DFT results

crystal & symmetry & method & average distance from the Sr site to its 7 nearest neighbors [Å] \\
\hline
monoclinic ZrSrO$_3$ & Cm & DFT-PBE & 2.620 \\